Computed values

Compound  Case  Method  Remark  Result
TiN(100) (clean surface)  reaction Si2Cl6 → SiCl3* + SiCl3* at a full inhibitor layer of aniline (bound by aniline → C6H6N* + ½ H2; 4.5 per nm²), supercell area of 1.78 nm²  rev-vdW-DF2//r2SCAN+rVV10  not checked against measurements; a higher saddle may lie on the way; its electronic state is in doubt; other bonds change too; the inhibitors move aside, over an unknown barrier  Ea from the adsorbed state 3.08 eV
non-crystalline HfO2 with 6.7 surface OH groups per square nanometer  reaction C6H9* + H2O → BuCCH + OH* at a full inhibitor layer of 1-hexyne (bound by BuCCH + OH* → C6H9* + H2O; 5.0 per nm²), supercell area of 1.19 nm²  ωB97M-V//r2SCAN+rVV10  r2SCAN+rVV10 missed its lab check on layers' densities and losses; one patch of a glass that a learned potential made; other bonds change too; the reference surface relaxed to a lower form  Ea from the adsorbed state 1.02 eV; apparent activation energy relative to the separated reactants 0.10 eV; reaction energy from the separated reactants to the adsorbed products -0.93 eV; ΔEr for non-interacting reactants going to non-interacting products -0.50 eV; energy required to desorb the gaseous product 0.43 eV